Computed values

V_O–2F complex near the a-SiO2/β-Ga2O3(-201) interface, β-Ga2O3, d = 1.0 Å from interface 1
functional: hybrid DFT (HSE06)
remark: one site in one model; not checked against measurements
binding energy (positive if bound) relative to 2 separate atoms of interstitial F 6.3 Å into the β-Ga2O3 (Fermi level at the VBM of β-Ga2O3): 5.83 eV
binding energy (positive if bound) relative to 2 separate atoms of interstitial F 6.3 Å into the β-Ga2O3 (Fermi level at mid-gap of β-Ga2O3): 5.83 eV
binding energy (positive if bound) relative to 2 separate atoms of interstitial F 6.3 Å into the β-Ga2O3 (Fermi level at the CBM of β-Ga2O3): 2.34 eV